r²SCAN+rVV10 predicts that the band of the skeletal bend at N bonded to two C, Ru and Ta (mixed with the skeletal bend at Ta bonded to four N and three Ru; the lower in wavenumber of 2 such; 3 modes per cell) at the reacting site after the step Ta(NMe2)5 → Ta(NMe2)4* + NMe2* on Ru(0001) (clean) (cell area 1.0 nm²) (remark: not checked against measurements; the product may have lower forms) has an absolute IR intensity A per cell (E-field perpendicular to the surface) of 5.1 km/mol. r²SCAN+rVV10//rev-vdW-DF2 gives SiH$_3$N(CH$_3$)$_2$ on Si-terminated TaSi$_2$(10$\bar{1}$2) with 3.9 preadsorbed N(CH$_3$)$_2$ per nm² (surface cell area 1.53 nm²) (remark: the same calculation in rev-vdW-DF2 missed its lab check on clean surfaces; an adsorbed state may be short-lived; it may split as it lands) an adsorbate binding energy (negative = attractive) of -0.41 eV. binary-encounter-Bethe (BEB) theory on Hartree-Fock orbitals with an ωB97M-V threshold gives gaseous BCl2(hfac) (name: dichloro(hexafluoroacetylacetonato)borane) (remark: not checked against measurements) an electron-impact TICS at 12 eV of 0.136 Å², an electron-impact TICS at 15 eV of 1.40 Å², an electron-impact TICS at 20 eV of 4.22 Å², an electron-impact TICS at 30 eV of 10.5 Å², an electron-impact TICS at 50 eV of 17.7 Å² and an electron-impact TICS at 70 eV of 20.4 Å². HSE06 gives Au$_{\mathrm{Be}}$ in alpha-beryllium monoxide (chemical potentials referenced to the elemental phases) (remark: not checked against measurements) an energy of formation for net charge -3 with the electron chemical potential at the VBM of 30.29 eV. RPBE//r²SCAN+rVV10 gives the reaction Si-H* + PO(OMe)3 → Si-PO(OMe)2* + MeOH (ligand exchange on a hydrogen-ended surface) on H-terminated Si(100)-(2×1) with one H per dimer atom (1.18 nm² supercell) (remark: not checked against measurements) an energy barrier relative to the adsorbed reactants of 2.77 eV, a saddle-point energy relative to the reactant asymptote of 3.21 eV, a reverse barrier height measured from the adsorbed product state of 2.31 eV and an overall ΔE‡ including the desorption step (greatest rise from any state to any that follows it) of 3.21 eV. ωB97M-V//ωB97X-D3(BJ) predicts that the gas-phase dissociative ionization e⁻ + PMe2(OiPr) → PMe2⁺ + OiPr + 2 e⁻ (remark: not checked against measurements) has a 0 K thermochemical limit for the reaction of 11.47 eV. r²SCAN+rVV10 predicts that the etch step H(g) → H (on its neighbour Si), with the surface's Ge-Si parted (the first reaction of H• near the Ge-Si back bond of (*Si)2GeH2; once the site has reacted with 1 H2) on H-terminated Si$_{0.5}$Ge$_{0.5}$(100)-(2×1) surface with one H per dimer atom (near the site: one Si atom starts bonded to Si at 2.36, Ge at 2.38, Ge at 2.39, Ge at 2.40 Å, 1.22 nm² cell) (remark: one random arrangement of the alloy) has a reaction ZPE change, ΔZPE_rxn (product minus separated reactants) of 0.19 eV. r²SCAN+rVV10 predicts that palladium cluster (n = 4) on a bare TaC(100) substrate (no reaction with the surface) (remark: this method missed its lab check) has a heaped or upright form energy, taken relative to the flat-lying form of 0.62 eV. r2SCAN gives Ta$_{\mathrm{Zr}}$–H$_{\mathrm{i}}$ in monoclinic zirconium(IV) oxide (lowest-energy configuration for each charge state) (remark: one charge would lose its carrier to a band; not checked against measurements) a (0/−1) thermodynamic transition level above the valence band edge of 4.18 eV, a dε(0/-1)/dP, referenced to the VBM of 21 meV/GPa and a pressure coefficient of the (0/-1) transition level relative to the conduction band, as depth below the CBM of -20 meV/GPa. r²SCAN+rVV10 gives the band of the bend of OH bonded to Si (mixed with the Si-O stretch of OH bonded to Si; motion of the slab's own bonds; the lower in wavenumber of 2 such; 2 modes per cell) at the reacting site after the step O-SiMe3* + MoO2Cl2 → O-MoO2Cl* + SiMe3Cl (earlier: SiMe3(NMe2) binds at O-H and loses NMe2 as HNMe2) on hydroxylated (101) face of α-cristobalite SiO$_2$ with 4.9 OH nm⁻² present as single silanols (cell area 1.6 nm²) (remark: such values missed their lab check in r2SCAN+rVV10; the product may have lower forms; less sure, as it couples to atoms that were held) a harmonic wavenumber of the lowest mode in the band of 857 cm^-1, a ν̃_harm of the band's highest-wavenumber component of 885 cm^-1, a harmonic IR band position for out-of-plane polarization of 884 cm^-1 and a harmonic frequency for in-plane polarization of 861 cm^-1. ωB97M-V/C-PCM//B3LYP-D4 gives the aqueous cleavage of the Ga-Sb bond of Ga(OH)2(H2O)-SbH2 (a cluster model of GaSb) by HBr (3 further explicit waters, etchant at 1 mol/L, its parts already together, a path on which the metal first binds the new group) (remark: this method missed its lab check; the metal has fewer neighbors than in many solids, so may react far more easily than its film; the metal may hold too few waters; ωB97M-V's barriers on metals are below measured ones) a ΔG‡(25 °C, largest rise from reactants or any earlier minimum) of 119.5 kJ mol⁻¹ and a base-10 logarithm of the per-bond Eyring rate in s⁻¹ at 25 °C and a pre-associated etchant concentration of 1 mol L⁻¹ of -8.1. rev-vdW-DF2 gives the band of the antisymmetric Rh-O stretch of O bonded to C and three Rh (mixed with the skeletal bend at Rh bonded to O and 9 Rh; the lower in wavenumber of 2 such; one mode per cell) at the reacting site before the step OMe* + H* → MeOH (earlier: MeOH dissociates at a bond to H) on Rh(111) (clean) (cell area 1.0 nm²) a d$_{avg}$ of the bonds involved in the stretching mode of 2.145 angstrom. TASK predicts that interstitial O near the interface of amorphous Al2O3 on amorphous InGaZnO4 (6.0 Å into the amorphous InGaZnO4 from interface 2, bonded to 2 O at charge +2, bonded to 1 Ga + 3 In + 1 Zn at charge -2) (remark: one site in one model; a metastable level in HSE06; the glass itself may hold the carrier; includes a wider rearrangement of the stack; not converged with the cell's size; the same calculation in HSE06 missed its lab check) has a (-1/-2) charge transition level above the VBM of amorphous InGaZnO$_4$ of 0.46 eV. r2SCAN predicts that interstitial hydrogen in amorphous indium tungsten oxide (In:W = 14:1) (In–H–In bridge in charge state -1, bonds of 1.89 and 2.18 Å, min. H···O separation 2.61 Å) (remark: a learned potential made the glass; this method's wavenumbers just missed their lab check) has a highest harmonic vibrational frequency of H of 1266 cm^-1 and a net Bader charge of H of -0.45 e. r²SCAN on r²SCAN+rVV10 geometries predicts that a surface Ti atom (bonded to 5 O, and to O of the adsorbate; 1.5 Å below the adsorbate-free surface's top heavy atom) beside intact adsorbed BuPO3H2 on hydroxylated anatase TiO2(001), with 4.7 terminal OH per nm² (coverage 0.78 per nm²) (remark: the real surface's full reconstruction is left out) has a ground-state Bader charge of Ti of 2.37 e and a Ti Bader charge (core-hole state, incl. hole charge) of 2.16 e. HISS + one-dimensional multiphonon theory with HSE06 coupling predicts that Cu on Ti's site in tetragonal SrTiO3 (space group I4/mcm) (net spin 0 μB at charge +1 and 1 μB at charge 0) (remark: a lower electronic state was found; depends on the cell's size; may include a distortion of the host itself; other routes probably dominate; such values missed their lab check badly, and real capture can be far faster) has a direct multiphonon electron capture cross-section at room temperature, charge state +1 of 2.3e-22 cm². LAK on r²SCAN geometries gives an O atom (bonded to 3 Ga; 2.24 Å from the defect) at interstitial H (charge -1; as a hydroxyl; nearest metals Ga at 2.5 Å, In at 2.7 Å, In at 3.0 Å, Ga at 3.1 Å and Zn at 3.1 Å) in amorphous In-Ga-Zn oxide (In:Ga:Zn = 1:2:1) (remark: such values missed their lab check; a learned potential made the glass; it may ionize in a larger cell; metals trap two of the electrons, and in HSE06 such forms are almost never as stable as charge +1) a ¹⁷O C_Q of 3.04 MHz. PBEsol on HSE06 geometries gives Mg$_{\mathrm{Al}}$–Mg$_{\mathrm{Al}}$ in θ-aluminum(III) oxide (charge +1, spin 3/2, on the Al site with 4 O at a mean 1.77 Å and the Al site with 6 O at a mean 1.93 Å, about C1 symmetry, nucleus: Mg with 4 O at 1.85 to 1.93 Å, part of the defect, 1.91 Å from the atom with the most spin) a ²⁵Mg quadrupolar coupling constant C$_Q$ of -10.3 MHz and a local spin population from Voronoi analysis of -0.005 electrons. rev-vdW-DF2 predicts that the dissociation of adsorbed cyclo[CH$_2$CHCHCHCHCH] into adsorbed C$_6$H$_6$ and H on the Ir(100) surface (remark: not checked against measurements) has an energy change of the surface reaction, each species adsorbed on its own of -0.67 eV. HSE06 on r²SCAN+rVV10 geometries gives Gd,Si-codoped polar orthorhombic (Pca2_1) HfO$_2$ with Gd on 12.5% and Si on 6.25% of the cation sites and compensating vacancies on 3.12% of the O sites (0 GPa, one Hf$_{26}$Gd$_4$Si$_2$O$_{62}$ quasirandom supercell, spatially uniform +P to −P switching, tetragonal pathway) (remark: the polar phase is strongly distorted; includes an atom's hop to another site; the tetragonal structure is distorted; 4f levels left out) a computed E$_{gap}$ (at the transition state) of 5.34 eV. PBE0-D3(BJ)/SMD//B3LYP-D4 gives the cleavage of the Si–O bond by aqueous F⁻ in the SiF$_3$-OSiH$_3$ cluster model of SiO$_2$ (with 3 extra explicit water molecules and 1 M etchant, via an associative route) (remark: this method missed its lab check; the change with temperature is unreliable) a log10 of the Eyring rate constant per bond (s⁻¹) at 80 °C and 1 M etchant of 6.8. B3LYP-D4/C-PCM predicts that transition state 1 of aqueous acid hydrolysis by H$_3$O⁺ cleaving the Ge-O bond of Ge(OH)-OGeOH, modelling GeO (3 further explicit waters, etchant at 1 mol/L, associative path; at this point: Ge-O forms) has a length of the Ge–O bond to the leaving group of 1.820 angstrom, a magnitude of the imaginary frequency ν‡ of 44 cm^-1, a length of the forming Ge–O bond of 3.232 angstrom and an angle between the forming bond and the leaving-group bond of 77 deg. LAK on r²SCAN geometries gives an O atom (neighbours Zn at 1.92 Å (which has 3 O), Zn at 1.94 Å (4 O), In at 2.13 Å (6 O); 3.17 Å from the defect) at interstitial H (charge -1; as H on metal; nearest metals Zn at 1.7 Å, Zn at 1.7 Å, Zn at 1.7 Å, Zn at 3.3 Å and Zn at 3.4 Å) in amorphous oxide of In and Zn in the atomic ratio 1:5 (remark: such values missed their lab check; a learned potential made the glass; usually not the lowest form at this charge) a ¹⁷O C_Q of -1.83 MHz and an asymmetry parameter of the nuclear quadrupole interaction of 0.74. harmonic transition-state theory on rev-vdW-DF2 gives W(CH$_3$)$_6$* dissociation into W(CH$_2$)(CH$_3$)$_5$* and H* on the Si-terminated (112) surface of tetragonal WSi$_2$ with 4.8 preadsorbed I atoms per nm² (surface cell area 1.24 nm²) (remark: this method missed its lab check on clean surfaces' barriers; the surface itself rearranges; the layer rearranges into a higher form than its reference, and a lower one may exist; a lower path, on which other bonds change too, may exist; only an estimate, as no saddle converged; may be too fast, as any rise to the separated fragments isn't counted) a log₁₀ of the forward rate constant k$_f$ (s⁻¹) at 200 °C of -14.0, a log₁₀ of the forward rate constant k$_f$ (s⁻¹) at 300 °C of -9.5, a log₁₀ of the forward rate constant k$_f$ (s⁻¹) at 400 °C of -6.3 and a log10 of the reactive sticking coefficient at 300 °C, neglecting site blocking by the layer of -23.1. r²SCAN+rVV10 predicts that one H2 molecule in WO$_3$ glass (remark: not checked against measurements; a learned potential made the glass; its cells are open ones, with large voids; in some cells a lower path may be missing, or a structure isn't fully relaxed, or the top is approximate, as no saddle converged) has a 3-cell median of the bottleneck energy on the easiest diffusion path through the glass, relative to the most stable site of 0.08 eV and a ZPE-corrected diffusion barrier (highest point on the lowest-barrier path through the glass, relative to the most stable site, median of 3 cells) of 0.04 eV. RPBE on r²SCAN geometries predicts that Os diffusion by exchange with a vacancy in aluminium (space group Fm$\bar{3}$m, cubic) (Al-site substitutional–vacancy pair, vacancy also on the Al site) (remark: not checked against measurements) has a 3D migration barrier of 1.95 eV, a highest saddle-point energy for solute jumps, relative to the most stable solute–vacancy pair of 1.95 eV and a binding energy of the solute–vacancy pair (positive values mean binding) of -0.05 eV. r2SCAN gives an In atom (neighbours O at 2.09, 2.21, 2.21, 2.23 and 2.37 Å; H at 1.88 Å; nearest metal Zn at 2.95 Å; 1.88 Å from the defect) at an O vacancy holding one H (charge -1; as H on metal; the missing O was bonded to 2 In, 1 Ga and 1 Zn; nearest metals In at 2.0 Å, In at 2.2 Å, Zn at 2.5 Å, Ga at 3.0 Å and Zn at 3.1 Å) in amorphous In-Ga-Zn oxide (In:Ga:Zn = 2:1:3) (remark: such values missed their lab check, which had only other elements; a learned potential made the glass; metals trap two of the electrons, and in HSE06 such forms are almost never as stable as charge +1) a C_Q(¹¹⁵In) of -260 MHz and an asymmetry parameter of the nuclear quadrupole interaction of 0.67. RPBE on r²SCAN geometries gives K diffusion by exchange with a vacancy in titanium disilicide (space group Fddd, orthorhombic) (replacing silicon, with a silicon-site vacancy as its partner, axes labelled in order of increasing length a, b, c) (remark: not checked against measurements; activation energies built on it missed their lab check) a migration barrier E$_m$ (∥ [1$\bar{1}$0]) of 1.89 eV, an upper limit on the migration energy for diffusion in all three dimensions of 1.97 eV and a highest saddle-point energy for solute jumps, relative to the most stable solute–vacancy pair of 1.62 eV. transition-state theory on RPBE with r²SCAN+rVV10's prefactor predicts that a single Mg adatom at an A step (with a square microfacet) of Ag(111) (remark: the same calculation in r2SCAN+rVV10 missed its lab check on barriers) has a single-path rate of adatom descent at the step via the hopping mechanism at 25 °C of 2.2e+08 s⁻¹, a single-path rate of adatom descent at the step via the hopping mechanism at 100 °C of 1.5e+09 s⁻¹, a single-path rate of adatom descent at the step via the hopping mechanism at 250 °C of 1.3e+10 s⁻¹ and a single-path rate of adatom descent at the step via the hopping mechanism at 400 °C of 4.3e+10 s⁻¹. ωB97M-V//ωB97X-D3(BJ) gives gaseous Ru(NH2)(hfac)(CO)2⁺ (cation of: amidodicarbonyl(hexafluoroacetylacetonato)ruthenium) a ground-state spin multiplicity (2S + 1) of 2. r²SCAN+rVV10 gives the band of the wag of NH2 bonded to Hf and Si (mixed with the twist of NH2 bonded to Hf and Si; the highest in wavenumber of 3 such; one mode per cell) at the reacting site before the step N-HfCl3* + N2H4 → N-HfCl2(NHNH2)* + HCl (earlier: HfCl4 binds at N-H and loses Cl as HCl) on β-Si$_3$N$_4$(0001) with surface densities of 6.0 nm⁻² for NH$_2$ and 6.0 nm⁻² for NH (cell area 1.5 nm²) (remark: such values missed their lab check in r2SCAN+rVV10) a wave number (harmonic) of 950 cm^-1. r²SCAN+rVV10//rev-vdW-DF2 gives the reaction Sc(MeCp)3* → Sc(MeCp)2* + (MeCp)* on Al/Sc-terminated Al3Sc(111) precovered with 10.3 Sc per nm² (surface cell area 2.03 nm²) (remark: the same calculation in rev-vdW-DF2 missed its lab check on clean surfaces' barriers; a lower path, on which other bonds change too, may exist; no saddle, as the path falls straight to the products; a reactant or product has no intact minimum) a peak energy of the proposed reaction pathway with respect to the gaseous reactant of -4.34 eV.